PBEsol run on AgTi2 [I4/mmm, No. 139] finished: volume = 17 Å³/atom
r²SCANh run on infinite-layer LaNiO2 finished: bulk modulus = 162 GPa